DFT results

Crystal	Symmetry	Theory	Result
barium zirconium tin oxide (Ba₃Zr₂SnO₉)	P3̄m1	rigid-ion Morse (force field)	isotropic shear modulus μ (Hill approximation) 98.55 GPa; E_Hill 247.8 GPa; frequency of the highest optical mode at Γ in the computed cell 896.9 cm^-1; enthalpy of mixing ΔH_mix from the Pm3̄m end members BaSnO₃ and BaZrO₃ -0.200 meV atom⁻¹; Voigt-Reuss-Hill Poisson ratio ν_VRH 0.257; polycrystalline longitudinal sound velocity 6.791 km s⁻¹
zinc metastannate	C2/m	PBEsol	isotropic shear modulus μ (Hill approximation) 30.42 GPa; E_Hill 77.95 GPa; Voigt-Reuss-Hill Poisson ratio ν_VRH 0.281; polycrystalline longitudinal sound velocity 4.184 km s⁻¹; shear sound speed (polycrystalline) 2.308 km s⁻¹
lutetium scandium gallium oxide (LuScGa₂O₆)	P3̄m1	MACE-MPA-0 (machine-learned potential)	isotropic shear modulus μ (Hill approximation) 78.77 GPa; E_Hill 204.3 GPa; frequency of the highest optical mode at Γ in the computed cell 651.5 cm^-1; Voigt-Reuss-Hill Poisson ratio ν_VRH 0.297; polycrystalline longitudinal sound velocity 6.506 km s⁻¹; shear sound speed (polycrystalline) 3.497 km s⁻¹
In₃Ga₂P₂As₃	R3m	PET-OMAD-S (machine-learned potential)	isotropic shear modulus μ (Hill approximation) 30.43 GPa; E_Hill 78.25 GPa; elastic stiffness c11 107.2 GPa; elastic stiffness c12 40.13 GPa; elastic stiffness c13 33.67 GPa; elastic stiffness c33 118.7 GPa